DFT results

When ZnAg2La4Mg (R-3m) (constrained to the MgSc4Ag2Zn lattice) is calculated with r²SCAN, the average nearest-neighbor distance ⟨dNN⟩ is 2.879 Å and the avg. 1NN shell distance (La site) is 3.082 Å.
When UGeSe (I4/mmm) (uniaxial strain ε = +0.5% along [001]) is calculated with PBEsol, the magnetic moment is 0.6 μB per atom.
When TiSTe (P3m1) (+3.6% biaxial strain in the (0001) plane) is calculated with HSE06+D3(BJ), the calculated VBM–CBM gap is 0.2 eV.
When PtCo3Al4 (P4/mmm) (-0.75% uniaxial strain along [110]) is calculated with r²SCAN, the DOS near EF (about ±0.2 eV) is 0.279 states/eV per atom, the total energy per atom referenced to zero strain is 0.632 meV/atom and the applied uniaxial stress (σ > 0 for tension) is -2.164 GPa.